DFT results

[r²SCAN] Nb2Rh2GaSb (I-42d) (remark: signs depend on the cell's orientation): piezoelectric stress constant (e14) = 0.44 C/m², piezoelectric stress constant (e36) = 0.49 C/m²
[r2SCAN+U and HSE06] CrMoO4 (No. 109) (remark: signs depend on the cell's orientation): piezoelectric stress constant (e15) = -0.32 C/m², piezoelectric stress constant (e31) = -0.17 C/m², piezoelectric stress constant (e33) = -1.93 C/m²
[r2SCAN+U and HSE06] CaY3Ti4O12 (No. 1) (remark: signs depend on the cell's orientation): piezoelectric stress constant (e21) = -0.11 C/m², piezoelectric stress constant (e22) = 0.07 C/m², piezoelectric stress constant (e23) = -0.16 C/m², piezoelectric stress constant (e24) = -0.05 C/m², piezoelectric stress constant (e25) = 0.04 C/m², piezoelectric stress constant (e26) = -0.21 C/m²
[r²SCAN] Ga3O3(PO4) (R3m) (remark: signs depend on the cell's orientation): piezoelectric stress constant (e15) = 0.56 C/m², piezoelectric stress constant (e22) = 0.67 C/m², piezoelectric stress constant (e31) = 0.41 C/m², piezoelectric stress constant (e33) = 0.32 C/m²
[r²SCAN] RbVO2(SO4)·3H2O (No. 4) (remark: signs depend on the cell's orientation): piezoelectric stress constant (e34) = -0.08 C/m², piezoelectric stress constant (e36) = 0.14 C/m²
[r2SCAN+U and HSE06] ScV2O6 (Cm) (remark: signs depend on the cell's orientation): piezoelectric stress constant (e31) = 0.63 C/m², piezoelectric stress constant (e32) = 1.17 C/m², piezoelectric stress constant (e33) = -0.12 C/m², piezoelectric stress constant (e35) = 0.17 C/m²
[r²SCAN] Ti3O3N2 (Cm) (remark: signs depend on the cell's orientation): piezoelectric stress constant (e31) = 0.51 C/m², piezoelectric stress constant (e32) = 0.91 C/m², piezoelectric stress constant (e33) = 1.13 C/m², piezoelectric stress constant (e35) = 0.39 C/m²
[r²SCAN] bikitaite (LiAlSi2O6·H2O) (No. 1) (remark: signs depend on the cell's orientation): piezoelectric stress constant (e31) = -0.04 C/m², piezoelectric stress constant (e32) = 0.13 C/m², piezoelectric stress constant (e33) = -0.02 C/m², piezoelectric stress constant (e34) = -0.02 C/m², piezoelectric stress constant (e35) = -0.04 C/m², piezoelectric stress constant (e36) = 0.10 C/m²
[r2SCAN+rVV10 and r2SCAN] AsTeS2 (P1) (remark: signs depend on the cell's orientation): piezoelectric stress constant (e11) = -0.27 C/m², piezoelectric stress constant (e12) = 0.00 C/m², piezoelectric stress constant (e13) = -0.14 C/m², piezoelectric stress constant (e14) = 0.02 C/m², piezoelectric stress constant (e15) = 0.02 C/m², piezoelectric stress constant (e16) = 0.03 C/m²
[r²SCAN] ordered Ga0.125Al0.875N (No. 8) (remark: signs depend on the cell's orientation): piezoelectric stress constant (e11) = -1.37 C/m², piezoelectric stress constant (e12) = 0.57 C/m², piezoelectric stress constant (e13) = 0.56 C/m², piezoelectric stress constant (e15) = 0.00 C/m², piezoelectric stress constant (e24) = 0.01 C/m², piezoelectric stress constant (e26) = 0.31 C/m²
[r2SCAN+U and HSE06] YBi2MnO6 (No. 1) (remark: signs depend on the cell's orientation): piezoelectric stress constant (e21) = 1.31 C/m², piezoelectric stress constant (e22) = 1.65 C/m², piezoelectric stress constant (e23) = 0.29 C/m², piezoelectric stress constant (e24) = -0.06 C/m², piezoelectric stress constant (e25) = 0.18 C/m², piezoelectric stress constant (e26) = -0.73 C/m²
[r2SCAN+rVV10 and r2SCAN] C2H9Ag2N2S3Sb (No. 7) (remark: signs depend on the cell's orientation): piezoelectric stress constant (e31) = -0.10 C/m², piezoelectric stress constant (e32) = -0.05 C/m², piezoelectric stress constant (e33) = -0.24 C/m², piezoelectric stress constant (e35) = 0.01 C/m²